Simulation summary

Ni(001) on LiTaO3(10−10) (lithium niobate structure); r²SCAN+rVV10; interface distance d_int 1.85 Å